Compound  Space group  System  Functional  Remark  Result
bare (0001) surface of β-Si3N4  -  reaction HfCl4 → HfCl3* + Cl* (dissociative adsorption), lateral cell area of 1.50 nm²  r²SCAN+rVV10  other bonds change too; the saddle covers only a later part of the step  Bader charge of the reacting Si atom at the transition state 2.96 e; Bader charge of the reacting N atom at the transition state -2.20 e; Bader charge of the reacting Hf atom at the transition state 2.52 e; Bader charge of the reacting Cl atom at the transition state -0.64 e
amorphous In-Ga-Zn oxide (In:Ga:Zn = 2:2:1)  -  Zn atom (bonded to 5 O; 2.63 Å from the defect) at interstitial H (charge +1; as a hydroxyl; nearest metals Zn at 2.5 Å, Zn at 2.6 Å, Ga at 2.7 Å, In at 2.7 Å and In at 2.9 Å)  HSE06 on r²SCAN geometries  such values missed their lab check; a learned potential made the glass  electric quadrupole interaction constant C_Q(⁶⁷Zn) 15.8 MHz
isolated neutral He–Cs atom pair  -  putative electronic ground state  scalar-relativistic r²SCAN  -  highest occupied molecular orbital energy at a separation of 0.35 Å -2.44 eV; highest occupied molecular orbital energy at a separation of 0.4 Å -2.45 eV; highest occupied molecular orbital energy at a separation of 0.45 Å -2.37 eV; highest occupied molecular orbital energy at a separation of 0.5 Å -2.29 eV; highest occupied molecular orbital energy at a separation of 0.6 Å -2.34 eV; highest occupied molecular orbital energy at a separation of 0.7 Å -2.44 eV
SiH3SiH adsorbed on Ru/Si-terminated CsCl-type RuSi(110)  -  -  r²SCAN+rVV10//rev-vdW-DF2  the same calculation in rev-vdW-DF2 missed its lab check; a bond is so stretched that an adsorbate may be little more than its pieces  reaction energy of formation from gaseous SiH4 and gaseous H2 -2.11 eV
(La, Al) co-substituted perovskite SrTiO3 (1 La on Sr sites and 1 Al on Ti sites per 4 formula units)  -  most stable arrangement found, (001)-oriented film, +1% in-plane biaxial strain, P1 symmetry, pseudocubic a ≤ b, monodomain, clamped-cell response at 0 K  DFT-PBEsol  the same calculation in r2SCAN+rVV10 missed its lab check; a very soft mode makes the permittivity uncertain normal to the film; for one orientation of the dopants; the cell is polar, so this may be a frozen ferroelectric's response; omits the quantum motion that keeps real SrTiO3 non-polar  minimum eigenvalue of the total (electronic + ionic) dielectric tensor 61.2; intermediate principal static relative permittivity 138; static dielectric constant εs (largest principal component) 570
Cl-terminated Si(001)-(2×1) except at the reaction site  -  reaction SiH4(g) → SiH3* + H* (dissociative adsorption) at the two atoms of one dimer (bare Si and bare Si), lateral cell area of 2.36 nm²  transition-state theory on HSE06-D3(BJ)//r²SCAN+rVV10 with a ωB97M-V cluster correction  r2SCAN+rVV10 missed its lab check on barriers  base-10 logarithm of the rate constant (s⁻¹) at 800 °C, with the adsorbed state as the initial state 10.6; base-10 logarithm of the rate constant (s⁻¹) at 1000 °C, with the adsorbed state as the initial state 10.9
layered hexagonal (held flat) AlN with La on 8.33% of the cation sites, with the dopants confined to every second basal plane  -  stress-free, Al44La4N48 cell  DFT (LDA)  not checked against measurements  cell length a 3.389 Å; c-axis length 4.193 Å
low-density a-InGaZnO4 model with ρ = 5.24 g·cm⁻³  -  Ga atom (bonded to 5 O; 2.70 Å from the defect) at interstitial H (charge -1; as H on metal; nearest metals Zn at 1.6 Å, Zn at 1.7 Å, Ga at 2.7 Å, Zn at 3.1 Å and In at 3.1 Å)  HSE06 on r²SCAN geometries  such values missed their lab check; a learned potential made the glass; usually not the lowest form at this charge  gallium-71 quadrupolar coupling C_Q 7.2 MHz
amorphous HfSiO4  -  one H2 molecule, at one cell's bottleneck, in a ring of 4 Hf, 2 Si and 6 O atoms, centred 2 Å from the nearest atom of the undisturbed glass, closest contact H to O 2.10 Å, at the transition state  r²SCAN+rVV10  a learned potential made the glass  net charge of the molecule from Bader analysis -0.01 e; separation of the bonded atoms in the molecule 0.740 Å; maximum displacement magnitude among the glass matrix atoms 0.39 Å; strain energy of the glass network 0.16 eV
wurtzite AlN with a V_Al–O_N pair at the 180° (21-30) domain boundary  -  IDB* wall with one kink per 2.5 unit cells, moving by kink propagation, q = -2, defect sites (0.333, 0.667, 0) and (-0.333, 0.333, 0) in the non-polar parent cell, wall area per defect 82 Å²  r²SCAN on r²SCAN+rVV10 geometries  not checked against measurements; uncorrected for its images' field, which can attract the wall  defect binding energy at the domain wall, where positive values favour binding 0.556 eV; absolute difference in defect energy between the two domains 0.000 eV
amorphous oxide of In and Zn in the atomic ratio 1:2  -  O atom (neighbours In at 2.11 Å (which has 5 O), In at 2.14 Å (6 O), In at 2.14 Å (6 O), In at 2.27 Å (5 O)), defect-free, melt-quenched sample 2  DFT-r2SCAN  not checked against measurements; a learned potential made the glass  initial-state O 1s core-level binding energy shift relative to the O average in the defect-free film 0.14 eV
reaction W((CH3)3CN)2(N(CH3)2)2* → W((CH3)3CN)(N(CH3)2)2* + (CH3)3CN* on Si-terminated tetragonal WSi2(112)  -  -  RPBE//rev-vdW-DF2  -  intrinsic activation energy of the surface step, from the adsorbed reactant 2.21 eV; ETS relative to the gas-phase reactant 2.13 eV
monoclinic HfO2  P21/c  Hf-site Mo (Mo_Hf), q = +2, defect density 1×10²⁰ cm⁻³, without phonon-carrier scattering, orientational average  PBEsol (partly with r²SCAN force constants) + T-matrix and Boltzmann transport  the same calculation in r2SCAN missed its lab check on dopants that give free carriers; the defect's scattering is probably a little low; the host's anharmonic force constants fit less well than usual  lattice thermal conductivity κL at room temperature including only the force-constant perturbation of the defect 11.8 W/mK
α-cristobalite SiO2(101) with 4.9 Q³ silanols/nm²  -  C atom (in a molecule with no bond to the surface; bonded to 2 H, N and C; one of 4 alike) of intact adsorbed Hf(NEtMe)4, 0.61 nm⁻² coverage  HSE06 ΔSCF on r²SCAN+rVV10 geometries  its lab check passed, but had no case like this; at best metastable, as a reacted form is lower  C 1s XPS binding energy referred to the vacuum level of the surface before adsorption and calibrated to a single measured peak 290.94 eV
the reaction Zn(C2H5)(hfac)* → Zn(hfac)* + C2H5* on Cu(111)  -  hfac: hexafluoroacetylacetonate  optB88-vdW//rev-vdW-DF2  this method puts whole depositions too far uphill  ΔEr (each adsorbed species calculated separately) 0.21 eV
reaction between adsorbed Ir(acac)3 and one O adatom that leaves Ir(CH3C(O)CC(CH3)O)(acac)2 and OH bound to Ir(111)  -  acac: acetylacetonate  optB88-vdW//rev-vdW-DF2  the same calculation in rev-vdW-DF2 missed its lab check; the barrier may be far too high, as the path may not begin at the reactant's lowest pose  ΔE‡ from the separately adsorbed reactants 1.37 eV
YCuAl  P-62m  r2SCAN-relaxed structure  DFT-HSE06  -  areal ballistic conductance for transport normal to the (0001) plane 0.530 ×10¹⁵ S/m²; areal ballistic conductance for transport normal to the (10-10) plane 0.440 ×10¹⁵ S/m²; areal ballistic conductance for transport normal to the (11-20) plane 0.439 ×10¹⁵ S/m²; areal ballistic conductance for transport normal to the (10-11) plane 0.561 ×10¹⁵ S/m²
anatase-phase TiO2 with 1 Ti replaced by Al and 1 O replaced by F in a cell of 16 formula units  -  lowest-energy configuration found, zero stress, space group Pm, axes of the ideal anatase cell with a ≤ b  DFT (LDA)  not checked against measurements; includes local shifts around the defects  site-averaged Ti polar displacement δa 0.009 Å; b component of the average Ti polar displacement 0.000 Å; average c-axis polar displacement of titanium atoms 0.022 Å; ionic polarization calculated from formal charges 3.7 μC/cm²
a-In–Ga–Zn–O with cation ratio In:Ga:Zn = 1:3:6  -  H atom (neighbours Ga at 1.56 Å (which has 3 O), Zn at 2.08 Å (4 O); nearest O at 2.40 and 2.63 Å) at interstitial H (charge -1; as H on metal; nearest metals Ga at 1.6 Å, Zn at 2.1 Å, In at 2.7 Å, Zn at 3.2 Å and Ga at 3.3 Å)  LAK on r²SCAN geometries  such values missed their lab check, which had only other elements; a learned potential made the glass; usually not the lowest form at this charge; includes a lasting rearrangement of the glass  ²H QCC (C_Q) 0.078 MHz; electric-field-gradient (EFG) asymmetry η 0.12
gaseous Ga(NCO)2  -  name: bis(isocyanato)gallium  binary-encounter-Bethe (BEB) theory on Hartree-Fock orbitals with an ωB97M-V threshold  not checked against measurements  peak total electron-impact ionisation cross-section 10.4 Å²; peak position of the electron-impact ionization cross section 94 eV
wurtzite GaN:Sc with 16.7% cation substitution and Sc columns running along the c axis  -  Ga40Sc8N48 cell at its equilibrium lattice parameters  r²SCAN+rVV10  not checked against measurements  static dielectric constant perpendicular to c at fixed strain 10.15; clamped static relative permittivity along the c axis 11.60
the gas-phase reaction Zn(OSiMe3)2 → Zn(OSiMe3) + OSiMe3  -  -  ωB97M(2)//PBE0-D3(BJ)  not checked against measurements  BDE_298 436.0 kJ mol⁻¹
amorphous oxide of In and Ga in the atomic ratio 1:2  -  O atom (of a hydroxyl; neighbours In at 2.09 Å (which has 5 O), In at 2.15 Å (6 O); H at 0.977 Å; 0.98 Å from the defect) at an O vacancy holding two H (charge +2; as one H on metal and a hydroxyl; the missing O was bonded to 1 In and 2 Ga; nearest metals Ga at 1.8 Å, In at 2.1 Å, Ga at 2.2 Å, In at 3.3 Å and Ga at 3.6 Å)  HSE06 on r²SCAN geometries  such values missed their lab check; a learned potential made the glass; the structure isn't a minimum in HSE06; the sign means little, as η is near 1  ¹⁷O quadrupole coupling constant (C_Q) 6.43 MHz; electric-field-gradient (EFG) asymmetry η 0.73
the reaction Rh(CO)4* → Rh(CO)3* + CO* on Rh(111) precovered with 4.0 O per nm²  -  1.01 nm² cell  rev-vdW-DF2  this method puts whole depositions too far uphill; a ligand is bound by another atom than usual; the layer rearranges into a higher form than its reference, and a lower one may exist; the search may have missed a lower arrangement of the layer  ΔEr (each adsorbed species calculated separately) -0.46 eV